When monoclinic FrK2Ag2AuBi2 (space group C2/m, No. 12) is calculated with TPSS (remark: doubtful: it includes the strain energy of another functional's geometry), the energy relative to the composition-weighted average of FrK2Au3Bi2 and FrK2Ag3Bi2 in their R-3m forms is -5.822 meV per atom.